Q: What does r²SCAN give for In2O3 (Ia-3) with Ce on 3.12% of the In sites (9.5×10²⁰ cm⁻³) (periodic array of neutral dopants, site beside 6 O, at the undoped r2SCAN lattice, site symmetry 2) (remark: not checked against measurements; another form is close in energy, and other methods may prefer it)?
A: The mean nearest-neighbor distance of Ce is 2.288 Å, the shortest nearest-neighbor distance of Ce is 2.219 Å, the longest nearest-neighbor distance of Ce is 2.347 Å, the displacement of Ce from the lattice site is 0.03 Å, the magnetic moment per dopant is 0.48 μB and the mean nearest-neighbor distance of the replaced atom in the undoped host is 2.189 Å.